Compound  Symmetry  Case  Method  Remark  Result  observed
theta-Al2Cu  I4/mcm  -  vdW-DF  -  near-Fermi-level density of states (DOS, window half-width ≈ 0.4 eV) 0.358 states/eV per atom  -
MnCo3Ga2  Cmmm, #65  -  HSE06  -  largest atomic spin magnetic moment 3.618 Bohr magnetons  -
TiIrCo4  F-43m, #216  -  r2SCAN  doubtful  near-Fermi-level density of states (DOS, window half-width ≈ 0.4 eV) 0.960 states/eV per atom; spin polarisation near the Fermi level -48.10 %; largest atomic spin magnetic moment 1.891 Bohr magnetons  -
YNbN2(11-20) surface  P63/mmc, #194  7.9 Å slab  r2SCAN  -  near-Fermi-level density of states (DOS, window half-width ≈ 0.2 eV) 0.388 states/eV per atom  -
In6GaN7  R-3, #148  -  r2SCAN  -  a 8.605 Å; c 7.974 Å  -
CdSn7O8  P4mm  Li substituting for Sn (site 1 of 7), 1 in 14  BEEF-vdW  doubtful: it includes the strain energy of another functional's geometry  substitutional energy -0.91 eV  -
wurtzite InN(10-10) surface  -  12.3 Å slab  SCAN  -  E_vac − E_CBM 4.96 eV  InN (P63mc): electron affinity 5.8 eV (approximate)
AlB2-type ScB2  -  Mg_{Sc}, 1/8 substitution  HSE06  doubtful: it includes the strain energy of another functional's geometry  substitutional energy 2.44 eV  -
WCo8  I4/mmm  (001) surface, 5.2 Å film  PBEsol  -  magnetization M 1.19 Bohr magnetons per atom  -
SnSe  I4/mmm  Bi substituting for Se, 1 in 18  MACE-MPA-0 (machine-learned potential)  -  substitutional energy 1.41 eV  -
K2Na2HgAs2  R-3m  -  HSE06  -  a 5.370 Å; c 28.57 Å; mass density 3.315 g cm⁻³; mean distance to the closest neighbouring atom 2.915 Å; closest atom–atom distance 2.480 Å  -
Mg2La3In  C2/m  Ge substituting for In, 1 in 4  LDA  -  near-Fermi-level density of states (DOS, window half-width ≈ 0.4 eV) 0.925 states/eV per atom  -
Pb2SnSSe2  P-3m1  -  MACE-MPA-0 (machine-learned potential)  without LO-TO splitting  highest optical phonon frequency at Γ 205 1/cm  -
CaPtGe(001) surface  P21/c, #14  3.5 Å slab  HISS  -  near-Fermi-level density of states (DOS, window half-width ≈ 0.2 eV) 0.237 states/eV per atom  -
NaCuF3  Pnma  -  HSE06  -  formation energy from the elements -2.27 eV per atom  -
Ca3RhCu(001) surface  Pmmn, #59  12.9 Å slab  HISS  -  vacuum work function 3.14 eV  -